First-principles data

According to HSE06-D3(BJ)//r2SCAN+rVV10, the ligand transfer F* + Hhfac → hfac* + HF, which hands hfac to a top Hf atom (originally bonded to 6 F) on amorphous HfF4 (1.39 nm² cell) (remark: r2SCAN+rVV10 missed its lab check on barriers; a lower path may exist; one site of one small amorphous model; the product has a lower form; the saddle may be that of another motion) has an effective activation energy Ea,eff (largest uphill climb from any state to a later one, desorption included) of 1.85 eV.
According to r²SCAN, the β polymorph of Ga₂O₃ (C2/m) with 9.5×10²⁰ molybdenum atoms per cm³ in place of 2.5% of its gallium atoms (periodic supercell, dopant charge state q = 0, site next to 6 O, undoped r2SCAN cell parameters, SOC not included) (remark: not checked against measurements; other states lie between the host-like edges) has a theoretical doping-induced band gap change between the host-like band edges of 0.101 eV.
According to LAK on r2SCAN geometries, a Zn atom (with a share of the trapped electrons; neighbours O at 1.92, 1.98 and 2.05 Å; nearest metal In at 2.58 Å; 2.47 Å from the defect) at interstitial H (charge -1; as a hydroxyl; nearest metals Zn at 2.4 Å, Zn at 2.5 Å, Ga at 2.5 Å, Ga at 2.8 Å and In at 3.2 Å) in amorphous In-Ga-Zn oxide (In:Ga:Zn = 1:1:4) (remark: such values missed their lab check; a learned potential made the glass; it may ionize in a larger cell; metals trap two of the electrons, and in HSE06 such forms are almost never as stable as charge +1; includes a lasting rearrangement of the glass) has a zinc-67 quadrupolar coupling C_Q of 15.1 MHz and a quadrupolar asymmetry parameter ηQ of 0.62.
At the r2SCAN+rVV10 level, the reaction [C4H12NSi]* + Mo(PhEt)2 → [C4H12NSi]Mo(PhEt)* + PhEt (Mo(PhEt)2 = bis(ethylbenzene)molybdenum) at a full inhibitor layer of bis(dimethylamino)dimethylsilane (bound by SiMe2(NMe2)2 + H* → SiC4H12N* + C2H7N; 1.8 per nm²), less one molecule per cell, on non-crystalline Al₂O₃ with 7.2 surface OH groups per square nanometer (surface cell area 1.11 nm²) (remark: not checked against measurements; crowded by its periodic images; from a constrained structure, not a true saddle; one patch of a glass that a learned potential made; the slab has a lower form) shows an activation barrier relative to the adsorbed state of 3.12 eV.
According to DD-RSH-CAM, a B interstitial defect (Bᵢ) in anatase titanium dioxide (remark: a lower state may be missing; this method missed its lab check) has a most positive thermodynamically stable charge state of 3 e and a lowest stable charge state of 0.00 e.
According to GGA-PBEsol, the band of the symmetric C-H stretch of CH3 bonded to N (mixed with the C-H stretch of CH3 bonded to N; 2 modes per cell) at the reacting site after the step N-H* + HfCp(NMe2)3 → N-Hf(C5H5)(NMe2)2* + HNMe2 on NH₂/NH-terminated β-Si₃N₄(0001) (6.0 NH₂ nm⁻², 6.0 NH nm⁻²) (1.5 nm² surface cell) (remark: such values missed their lab check in r2SCAN+rVV10; the product may have lower forms) has an intensity-weighted harmonic frequency ΣI_iω_i/ΣI_i of 2846 cm-1.
At the scalar-relativistic r2SCAN level, an isolated pair of neutral Mn and In atoms (lowest electronic state found, positive if the In end is positive) shows an electric dipole moment at an internuclear distance of 0.3 Å of 1.63 D, an electric dipole moment at an internuclear distance of 0.35 Å of 2.17 D, an electric dipole moment at an internuclear distance of 0.4 Å of 1.91 D, an electric dipole moment at an internuclear distance of 0.45 Å of 1.00 D, an electric dipole moment at an internuclear distance of 0.5 Å of -2.20 D and an electric dipole moment at an internuclear distance of 0.6 Å of -1.52 D.
According to scalar-relativistic Hartree-Fock, a pair of neutral Pd and Ba atoms in vacuum (lowest state found, referenced to the free atoms) (remark: not checked against measurements) has a potential energy of interaction with the atoms 0.35 Å apart of 9348.5 eV, a potential energy of interaction with the atoms 0.4 Å apart of 6503.6 eV, a potential energy of interaction with the atoms 0.45 Å apart of 4707.9 eV, a potential energy of interaction with the atoms 0.5 Å apart of 3486.0 eV, a potential energy of interaction with the atoms 0.6 Å apart of 1965.1 eV and a potential energy of interaction with the atoms 0.7 Å apart of 1144.7 eV.